Within DFT (r2SCAN), Hg2SeS4 in C2 (remark: the crystal is unstable) is found to have an energy given off on taking up O2 of 3.64 eV per molecule.
Within HSEsol, BaSb2Te4 in Pnma (remark: the crystal is unstable) is found to have an energy given off on taking up O2 of 5.24 eV per molecule.
chalcopyrite copper indium diselenide in I-42d was studied in r2SCAN+rVV10, where its energy given off on taking up O2 equals 4.09 eV per molecule and its mass that the first step takes up as O2 equals 7.1 %.
zinc indium sulfide in I-4 was studied in DFT (r2SCAN), where its energy given off on taking up O2 equals 3.90 eV per molecule and its mass that the first step takes up as O2 equals 45.4 %.
BaSbTe3 in P212121 was studied in HSEsol, where its energy given off on taking up O2 equals 4.41 eV per molecule.
HgAs2S4 in P1 was studied in DFT (r2SCAN) (remark: the crystal is unstable), where its energy given off on taking up O2 equals 3.77 eV per molecule.
tungsten disulfide in P-6m2 was studied in r2SCAN+rVV10 (remark: the crystal is unstable), where its energy given off on taking up O2 equals 4.44 eV per molecule.
Within DFT (r2SCAN), PbIn2S4 (lead indium sulfide) in Cmcm (remark: the crystal is unstable) is found to have an energy given off on taking up O2 of 4.16 eV per molecule.
LiCu3Ga4S8 (lithium copper gallium sulfide) in P-4 was studied in DFT (r2SCAN) (remark: the crystal is unstable), where its energy given off on taking up O2 equals 4.47 eV per molecule.
KInSe2 (potassium indium selenide) in I4/mcm was studied in r2SCAN+rVV10, where its energy given off on taking up O2 equals 3.67 eV per molecule and its mass that the first step takes up as O2 equals 7.7 %.
nine-layer rhombohedral barium ruthenate was studied in DFT (r2SCAN), where its energy given off on taking up O2 equals 2.09 eV per molecule and its mass that the first step takes up as O2 equals 3.4 %.
Within r2SCAN+rVV10, tetragonal thallium indium diselenide is found to have an energy given off on taking up O2 of 3.80 eV per molecule and a mass that the first step takes up as O2 of 5.0 %.
Cd3SeTe2 in Imm2 was studied in r2SCAN+rVV10, where its energy given off on taking up O2 equals 3.63 eV per molecule and its mass that the first step takes up as O2 equals 14.3 %.
Rb2Sb2Te5Zn in C2/m was studied in HSEsol, where its energy given off on taking up O2 equals 4.21 eV per molecule.
CdTiN2 (cadmium titanium nitride) in Pna21 was studied in DFT (r2SCAN) (remark: the crystal is unstable), where its energy given off on taking up O2 equals 6.49 eV per molecule.
NaCuIn2Te4 in I-4 was studied in r2SCAN+rVV10 (remark: the crystal is unstable), where its energy given off on taking up O2 equals 5.61 eV per molecule.
Within DFT (r2SCAN), Cu3Zn2Ga3S8 (copper zinc gallium sulfide) in P-4 (remark: the crystal is unstable) is found to have an energy given off on taking up O2 of 4.08 eV per molecule.